Q: What does DFT-LDA give for beryllium-doped wurtzite ZnO (8.33% of cation sites) ((0001) film, +2% biaxial strain, one Zn44Be4O48 SQS, single-domain) (remark: the same calculation in r2SCAN+rVV10 missed its lab check)?
A: The d33,f (clamped film, out-of-plane) is 7.47 pm/V.

Q: What does r2SCAN+rVV10 give for Pca2₁ ZrO2 (film orientation (001), biaxial strain +2%, domain state: single, tensor axes: 1 = long axis, 3 = P direction from the fluorite reference) (remark: not checked against measurements)?
A: The d33,f (clamped film, out-of-plane) is -6.64 pm/V.

Q: What does GGA-PBEsol give for wurtzite GaN with Lu on 33.3% of the cation sites ((0001) film at -1% biaxial strain, one quasi-random Ga32Lu16N48 cell, single domain) (remark: the same calculation in r2SCAN+rVV10 missed its lab check)?
A: The d33,f (clamped film, out-of-plane) is 6.04 pm/V.

Task: estimate the DFT-LDA result for wurtzite-type AlN with zinc substituted on 16.7% and zirconium on 16.7% of the cation sites ((0001) film, +3% biaxial strain, one Al32Zn8Zr8N48 SQS, single-domain) (remark: the same calculation in r2SCAN+rVV10 missed its lab check).
Answer: d33,f (clamped film, out-of-plane) 16.46 pm/V

Q: What does GGA-PBEsol give for wurtzite GaN with Y on 8.33% of the cation sites ((0001) film at +1% biaxial strain, one quasi-random Ga44Y4N48 cell, single domain) (remark: the same calculation in r2SCAN+rVV10 missed its lab check)?
A: The d33,f (clamped film, out-of-plane) is 4.24 pm/V.

Q: What does r2SCAN meta-GGA give for polar orthorhombic (Pca21) Hf0.5Zr0.5O2 with La on 6.25% of the cation sites and compensating vacancies on 1.56% of the O sites ((111) film at +2% biaxial strain, one quasi-random Hf15Zr15La2O63 cell, single domain, axis 1 the long one and 3 along the polarization as counted from fluorite) (remark: not checked against measurements)?
A: The d33,f (clamped film, out-of-plane) is -1.98 pm/V.

Task: estimate the r2SCAN meta-GGA result for lutetium-doped wurtzite GaN (8.33% of cation sites) ((0001) film, +1% biaxial strain, one Ga44Lu4N48 SQS, single-domain) (remark: the same calculation in r2SCAN+rVV10 missed its lab check).
Answer: d33,f (clamped film, out-of-plane) 3.57 pm/V

Q: What does r2SCAN+rVV10 give for wurtzite-type AlN with zinc substituted on 8.33% and hafnium on 8.33% of the cation sites ((0001) film, +2% biaxial strain, one Al40Zn4Hf4N48 SQS, single-domain) (remark: this method missed its lab check)?
A: The d33,f (clamped film, out-of-plane) is 8.30 pm/V.